DFT results

Task: estimate the r2SCAN result for Hf2ZrTiO8 (space group C222) (biaxially strained by +0.5% in the (001) plane).
Answer: volume 13.5 Å³/atom